Calculated properties

AcZnAsO (space group P4/nmm, tetragonal), (100) facet, film 8.3 angstroms in thickness
functional: HSEsol
theoretical bandgap: 1.7 eV

ordered Hf0.5Ti1.5Cu (space group P4mm, tetragonal), (110) facet, film 6.3 angstroms in thickness
functional: DFT-HSE06
theoretical bandgap: 0.0 eV

Na4C4PN3 (space group Fmm2, orthorhombic)
functional: DFT-HSE06
theoretical bandgap: 4.6 eV

LiLa2SbO6 (space group P21/c), (010) surface, 11.5 Å film
functional: DFT-HSE06
theoretical bandgap: 4.0 eV

Ti6Al2O, (0001)-oriented film, slab thickness of about 9 Å, surface indexed in the ordered cell
functional: DFT-PBEsol
theoretical bandgap: 0.0 eV

V2WB6 (space group P6/mmm, hexagonal)
functional: TM
theoretical bandgap: 0.0 eV

FePt2Zn (space group P4/mmm, tetragonal), (110) facet, film 5.9 angstroms in thickness
functional: DFT-HSE06
theoretical bandgap: 0.0 eV

BaRh4Sn6 (space group I-42m, tetragonal), (001) facet, film 14.4 angstroms in thickness
functional: HSE12s
theoretical bandgap: 0.0 eV